r²SCAN run on rhombohedral Nb6Pd7 (space group R-3m) finished: bulk modulus = 201 GPa
r²SCAN+rVV10 run on tetragonal SrGaAlTe4 (space group P4/nbm) finished: bulk modulus = 29 GPa
r²SCAN run on monoclinic Cu2HgSiSeS3 (space group Cm) finished: bulk modulus = 76 GPa
r²SCAN run on monoclinic Zr8C3O2 (space group C2/m) finished: bulk modulus = 170 GPa
r²SCAN run on cubic perovskite strontium lithium hydride finished: bulk modulus = 44 GPa
r²SCAN+D4 run on orthorhombic zirconium pentatelluride (space group Cmcm) finished: bulk modulus = 23 GPa
r²SCAN run on tetragonal La2IrPd3Ge4 (space group P-4m2) finished: bulk modulus = 118 GPa
r²SCAN+rVV10 run on orthorhombic Ti5Bi (space group Cmmm) finished: bulk modulus = 104 GPa
r²SCAN run on monoclinic Ba8Au5 (space group C2/m) finished: bulk modulus = 17 GPa
r²SCAN run on FePtSb4 (space group P2/m) finished: bulk modulus = 92 GPa
r²SCAN run on tetragonal Mg2HfZr2 (space group I4/mmm) finished: bulk modulus = 69 GPa
r²SCAN+rVV10 run on orthorhombic sodium tetrachloroindate (space group Pbcn) finished: bulk modulus = 24 GPa
r²SCAN+rVV10 run on trigonal Mg3Rh2Cu (space group P-3m1) finished: bulk modulus = 115 GPa
r²SCAN+rVV10 run on tetragonal Ca4Au3Bi (space group I4/mmm) finished: bulk modulus = 54 GPa
r²SCAN run on rhombohedral ZnGa10O16 (space group R3m) finished: bulk modulus = 190 GPa
r²SCAN run on orthorhombic Gd2OSe2 (space group Pnma) finished: bulk modulus = 71 GPa